First-principles data

When a neutral W interstitial in WO3 [P4/nmm] (32-atom cell, O-rich) is calculated with DFT-PBE, the formation energy E_f is 12.74 eV. We ran DFT-PBEsol on the MnFe2Si (110) surface [Fm-3m] (5.8 Å film) (remark: doubtful) and found that its vacuum work function is 4.73 eV. We ran DFT-PBEsol on a Zr-for-Sc substitution in scandium monosulfide [Immm] (under -0.75% of biaxial strain in the (110) plane, 25% Zr) and found that its DOS near E_F (about ±0.4 eV) is 0.535 states/eV per atom. When Cd substituting for Cu in Cu2O [Pn-3m] (1 in 16) is calculated with PBE+U, the calculated largest gap near E_F is 0.357 eV and the calculated energy gap between occupied and unoccupied states is 0.000 eV. When undoped Cu2O (Pn-3m) is measured, the band gap is 2.17 eV (0 K, direct). When the indium bismuthide (110) surface [F-43m] (9.7 Å film) is calculated with DFT-PBEsol (remark: doubtful: it includes the strain energy of another functional's geometry), the E_surf is 0.33 J m⁻². We ran DFT-PBE on the Ru2PtCoAl2 (110) surface [P4mm] (4.1 Å film) and found that its vacuum work function is 4.85 eV. We ran DFT-PBE on the (010) surface of MnCoP [Pnma] (5.2 Å film) and found that its vacuum work function is 4.56 eV. We ran DFT-PBE on a neutral vacant Hf site (site 1 of 2) in ordered Hf0.75Ti0.25C [Cmmm] (32-atom cell, from the pure elements) and found that its formation energy E_f is 9.20 eV. We ran PET-OMat-S (machine-learned potential) on a neutral vacant Ti site (site 1 of 2) in ordered Zr0.4Ti0.6N [R-3m] (40-atom cell, from the pure elements) and found that its formation energy E_f is 3.43 eV. We ran DFT-PBEsol on the (100) surface of AlVO4 [I-4m2] (5.5 Å film) and found that its electron affinity is 6.60 eV. When a Sn-for-Bi substitution (next to 2 Se and 4 Te) in Bi2Sb4Se2Te7 [P1] (1 in 4) is calculated with PET-OMAD-S+D3(BJ) (machine-learned potential), the substitution energy is -0.16 eV. When a S-for-I substitution in cesium dichloroiodide [R-3m] (1 in 8) is calculated with MS2 (remark: doubtful: it includes the strain energy of another functional's geometry), the substitution energy is 2.02 eV.